The (v_{Al}–Hᵢ) defect complex in θ-Al₂O₃ (charge 0, spin 1, on the Al site with 4 O at a mean 1.77 Å, about C1 symmetry, nucleus: Al with 6 O at 1.85 to 2.02 Å, 1.9 Å from the atom with the most spin, mean of 2 alike) was studied in r²SCAN on HSE06 geometries (remark: the isotropic part lacks core polarization), where its ²⁷Al Fermi contact coupling A_iso equals -12.2 MHz and its axial part b of the aluminum-27 hyperfine interaction (A∥ = A_iso + 2b) equals 0.52 MHz.
Within HSE06, Cr on Al's site in wurtzite AlN (space group P63mc) (charge -1, spin 2, about C3v symmetry, nucleus: Al with 4 N at 1.86 to 1.91 Å, 3.08 Å from the atom with the most spin, mean of 3 alike) (remark: the isotropic part lacks core polarization) is found to have a ²⁷Al Fermi contact coupling A_iso of 4.35 MHz and an axial part b of the aluminum-27 hyperfine interaction (A∥ = A_iso + 2b) of 0.58 MHz.